* Ag6BiAsO8 in #146: PBEsol (remark: doubtful: it relaxed to a cell whose proportions differ from the given one's by over 8%) near-Fermi-level density of states (DOS, window half-width ≈ 0.4 eV) 0.509 states/eV per atom, highest Γ-point phonon frequency of the simulation cell 679.4 cm-1, Ag3AsO4–Ag3BiO4 mixing energy (R3c endmembers as reference) 45.87 meV per atom